Simulation summary

- Y3Pt5 [P-62m]: r2SCAN net spin moment 0.00 μB/atom
- MgAg2SiTe4 [I-42m, no. 121], H interstitial (H_i): r2SCAN+rVV10, against HSE06's band edges depth ΔE of the deepest defect level from the closer of E_c and E_v 0.54 eV, E_C − E_D 0.88 eV, acceptor ionization energy ΔE_A from the valence band edge 0.54 eV, E_f(H_i⁺, E_F = E_VBM) 1.15 eV
- Bi2Au [Pa-3, no. 205]: r2SCANh mean atomic volume 28.0 Å³ per atom
- CaSr7Ba24O32 [R3m, no. 160]: r2SCAN0 mean atomic volume 20.1 Å³ per atom
- Ho4Ge5Si2 [P2/m, no. 10]: r2SCAN E_form -0.71 eV/atom
- HgY2O4 [C2/m, no. 12]: r2SCAN E_form -2.90 eV/atom
- ZnMg2K2O4 [C2/c, no. 15], (100) surface plane: r2SCAN surface formation energy 0.85 J/m2
- CaLaGa3OS6 [Cmm2], (311) surface: r2SCAN surface formation energy 0.70 J/m2
- Ac3P2S [Immm, no. 71], (001) surface plane: r2SCAN workfunction 1.91 eV
- LiGe3SbTe5 [R3m, no. 160]: r2SCAN+rVV10 elongation of the equilibrium crystal shape 1, flatness of the Wulff construction 1.06
- Mn2CoB2 [P4/mbm]: r2SCAN ρ 6.96 g/cm^3, formation energy ΔE_cp relative to the most competing phases 8 meV per atom, cohesive energy 5.10 eV/atom, DOS(E_F) 0.34 per eV per atom
- V2TiO4 [Fd-3m, no. 227]: r2SCAN+U ρ 4.59 g/cm^3, formation energy ΔE_cp relative to the most competing phases -3 meV per atom
- Ni3Cu2Li5O10 [P-1, no. 2]: r2SCAN shear modulus μ 80 GPa, Young's modulus 201 GPa
- BeP2 [C2/c, no. 15]: r2SCAN+rVV10 elongation of the equilibrium crystal shape 1.01, flatness of the Wulff construction 1.13, area fraction of the dominant facet family in the Wulff shape 42 %, average surface energy of the equilibrium crystal shape 1.14 J/m2, 5 nm particle formation energy -0.253 eV/atom, sphericity of the Wulff shape 0.907
- SnZnCu2Te3Se [Cm, no. 8]: HSE06 computed smallest valence-to-conduction band separation at the same k-point 0.54 eV
- Ni10CaP6 [Pnma, no. 62]: r2SCAN mean atomic volume 12.8 Å³ per atom